Computed values

r2SCAN on RPBE geometries run on cubic Ni [Fm-3m], interstitial B at the 1/2⟨110⟩ edge dislocation, slip vector 1/2⟨110⟩ on (111), line sense along ⟨112⟩, one defect per 8.7 Å of dislocation length (remark: this method missed its lab check) finished: binding energy to the dislocation (positive = attractive) = 0.92 eV
r2SCAN ΔSCF on r2SCAN+rVV10 geometries run on clean m-ZrO₂(-111), surface Zr atom (bonded to 6 O and H; 1.1 Å below the adsorbate-free surface's top heavy atom) beside intact adsorbed SiH3(NiPr2), adsorbed at a surface density of 0.75 × 10¹⁴ per cm² (remark: its lab check passed, but had no case like this; its calibration, in a metal, may not carry over; less sure for a transition metal in a compound) finished: E_B(Zr 3d5/2) (adsorbate-free surface E_vac = 0, calibrated to one experimental line) = 186.75 eV